Calculated properties

According to OFR2, V_{Sb}⁰ (5-fold site) in Sr2MgPd4Sb3 [#115] (30 atoms per supercell, pure elements as reference) (remark: doubtful: it includes the strain energy of another functional's geometry) has a defect formation energy of 2.87 eV.

At the WC level, the (100) surface of Sb2OS2 [Cmc21] (3.9 Å film) (remark: doubtful: the cells may differ in a second way, such as a distortion that only some of them made, so their differences needn't come from the stated change) shows an electron affinity of 3.67 eV.

At the HSE03 level, Zn_{Mn} in manganese [#225] (1-in-27 replacement) shows an average DOS within approximately ±0.4 eV of the Fermi level of 0.723 states/eV per atom.

According to r²SCAN+SOC, W substituting for Ti in TiNb5 [C2/m] (1 in 4) has an average DOS within approximately ±0.4 eV of the Fermi level of 1.358 states/eV per atom.